Simulation summary

Calculations on Sr₂TeI₂ (space group P3̄m1, trigonal) with r²SCAN+D3(BJ) yield a lattice constant a of 4.739 Å and a lattice constant c of 10.84 Å.